Simulation summary

| Formula | Case | Method | Remark | Molecular adsorption energy (negative if bound) [eV] |
|---|---|---|---|---|
| bare W(110) | tetrakis(dimethylamido)hafnium adsorbed on a full inhibitor layer of chlorotrimethylsilane (bound by SiMe3Cl → SiC3H9* + Cl*; 2.0 per nm²), 1.48 nm² cell | rev-vdW-DF2//r2SCAN+rVV10 | not checked against measurements; the inhibitors move aside, over an unknown barrier | -0.83 |